formula  case  functional  remark  result
*PH<sub>3</sub> → *PH<sub>2</sub> + *H over Rh(100)  -  r2SCAN+rVV10//rev-vdW-DF2  the same calculation in rev-vdW-DF2 missed its lab check; the saddle is mainly another motion than the bond's breaking  activation barrier relative to the adsorbed reactant 0.01 eV; apparent activation energy relative to the gas-phase reactant -2.00 eV
the reaction Ru(Me-amd)2(CO)2* → Ru(Me-amd)2(CO)* + CO* on Ru(10-15) precovered with 5.9 CH3 per nm²  1.69 nm² cell, Me-amd: N,N'-dimethylacetamidinate  optB88-vdW//rev-vdW-DF2  the same calculation in rev-vdW-DF2 missed its lab check on clean surfaces' barriers; the layer rearranges into a higher form than its reference, and a lower one may exist; the saddle has no imaginary mode on a rigid slab; the search may have missed a lower arrangement of the layer  activation barrier relative to the adsorbed reactant 0.46 eV
dissociation of adsorbed Mo(CH<sub>2</sub>CHCH<sub>2</sub>)<sub>4</sub> into adsorbed Mo(CH<sub>2</sub>CHCH<sub>2</sub>)<sub>3</sub>(CH<sub>2</sub>CHCH) and H on O-precovered Mo(110) (11.4 O atoms per nm²)  cell cross-section 1.75 nm^2  RPBE//rev-vdW-DF2  the layer has a lower arrangement that the search missed; the layer rearranges into a higher form than its reference, and a lower one may exist; a lower path may have been missed; the reactant is unbound in this method, so this means little  activation barrier relative to the adsorbed reactant 1.88 eV
decomposition of adsorbed CHOH to adsorbed CH and adsorbed OH on the Ir(100) surface  -  optB88-vdW//rev-vdW-DF2  the same calculation in rev-vdW-DF2 missed its lab check  activation barrier relative to the adsorbed reactant 0.44 eV